{"compound": "monoclinic hafnium(IV) oxide", "space_group": "P21/c, no. 14", "system": "Hg_Hf, charge -1, spin 1/2, about C1 symmetry, nucleus: O with 3 Hf at 2.13 to 2.20 Å and 1 Hg at 2.36 Å, 2.66 Å from the atom with the most spin", "method": "DD-PBE0 on HSE06 geometries", "isotropic ¹⁷O hyperfine coupling a [MHz]": -18.7, "axial ¹⁷O hyperfine coupling b (A∥ = a + 2b) [MHz]": -14.8, "quadrupole coupling eQVzz/h of ¹⁷O [MHz]": -2.01, "net spin on the atom (in its Voronoi cell) [electrons]": 0.087}
{"compound": "first transition state in the aqueous cleavage of the Hf-O bond of Hf(OH)3-OY(OH)2(H2O) (a cluster model of doped or mixed HfO2) by H3PO4", "system": "3 further explicit waters, etchant at 1 mol/L, a path on which the metal first binds the new group; at this point: Hf-O forms", "method": "ωB97M-V/SMD//B3LYP-D4", "Hf-O Wiberg bond order (bond to the leaving group)": 0.57, "intrinsic atomic orbital charge on the central Hf [e]": 1.82, "intrinsic atomic orbital charge on the leaving O [e]": -0.80, "Hf-O Wiberg bond order (forming bond)": 0.06}
{"compound": "single Na adatom on 1L-MoS2", "method": "r2SCAN+rVV10", "remark": "this method missed its lab check on barriers; may depend on the cell and k-mesh", "hopping diffusion barrier in the easiest direction [eV]": 0.103}
{"compound": "the aqueous cleavage of the Si-H bond of SiH(SiH3)(OH)-H (a cluster model of silicon) by HF", "system": "3 further explicit waters, etchant at 1 mol/L, associative path", "method": "LC-ωPBE-D3(BJ)/SMD//B3LYP-D4", "remark": "this method missed its lab check", "Gibbs energy of the reactant complex relative to the separated reactants (25 °C) [kJ/mol]": 20.5, "Gibbs energy of the intermediate relative to the separated reactants (adduct, 25 °C) [kJ/mol]": 56.9, "Gibbs energy of the second transition state relative to the separated reactants (Si-H breaks and H transfer, 25 °C) [kJ/mol]": 66.5, "Gibbs energy of the product complex relative to the separated reactants (25 °C) [kJ/mol]": -66.1}
{"compound": "argutite (germanium(IV) oxide)", "system": "Os_Ge, charge +1, spin 3/2, about D2h symmetry, nucleus: Ge with 6 O at 1.84 to 1.91 Å, 2.94 Å from the atom with the most spin, mean of 2 alike", "method": "HSE06", "remark": "the ground state is unsure", "quadrupole coupling eQVzz/h of ⁷³Ge [MHz]": 14.6, "field-gradient asymmetry η": 0.83, "net spin on the atom (in its Voronoi cell) [electrons]": 0.014, "net s spin on the atom (in its PAW sphere) [electrons]": 0.010, "net p spin on the atom (in its PAW sphere) [electrons]": 0.008, "net d spin on the atom (in its PAW sphere) [electrons]": 0.001}
{"compound": "Al(CH3)2Cl(ads) → Al(CH3)Cl(ads) + CH3(ads) on Al3Ti(110) (Al termination, F precoverage 15.0 nm⁻²)", "system": "simulation cell of 1.4 nm² in the surface plane", "method": "optB88-vdW//rev-vdW-DF2", "remark": "the same calculation in rev-vdW-DF2 missed its lab check on clean surfaces' barriers; the layer has a lower arrangement that the search missed; the barrier may be too high, as the path starts above the reactants' lowest state; the surface itself rearranges; the layer rearranges into a higher form than its reference, and a lower one may exist; may include a further rebuilding of the surface", "energy of the transition state relative to the gas-phase reactant [eV]": 0.13}
{"compound": "2H-tungsten(IV) sulfide", "system": "V_W-C_S associate, 2H polytype, at the measured lattice, charge -2, C1 symmetry, local vibrational mode: the 2nd highest of 4", "method": "r²SCAN", "share of the mode's kinetic energy (on the defect's C)": 0.81, "share of the mode's kinetic energy (on an S 1.79 Å from the defect's C)": 0.11, "share of the mode's kinetic energy (on an S 1.80 Å from the defect's C)": 0.07, "angle of the motion from the c axis (for the defect's C) [degrees]": 7}
{"compound": "4H-carborundum", "system": "P_C-Mg_Si associate, 4H polytype, charge +1, spin 1, on the quasi-cubic site of C and the quasi-cubic site of Si, about Cs symmetry, nucleus: C with 3 Si at 1.85 to 1.89 Å and 1 Mg at 2.11 Å, with the most spin, mean of 2 alike", "method": "r2SCAN on HSE06 geometries", "net spin on the atom (in its Voronoi cell) [electrons]": 0.531}